DFT results

Compound  Space group  System  Functional  Remark  Isotropic ⁶⁷Zn hyperfine coupling a [MHz]  Axial ⁶⁷Zn hyperfine coupling b (A∥ = a + 2b) [MHz]
InGaZnO₄ (IGZO)  P2/m, #10  W–Mg defect pair (W_In–Mg_Zn), Ga and Zn ordered in rows, charge +1, spin 1, on the In site with 6 O at a mean 2.19 Å, about C1 symmetry, nucleus: Zn with 4 O at 1.96 to 2.04 Å, 3.55 Å from the atom with the most spin  PBEsol on HSE06 geometries  sensitive to the k-mesh; the isotropic part lacks core polarization  2.70  0.16
wurtzite ZnO  P63mc  S on O's site next to a vacancy of Zn, charge +1, spin 1/2, about C1 symmetry, nucleus: Zn with 3 O at 1.92 to 1.93 Å and 1 S at 2.69 Å, 2.69 Å from the atom with the most spin  HSE06  the isotropic part lacks core polarization  6.78  4.08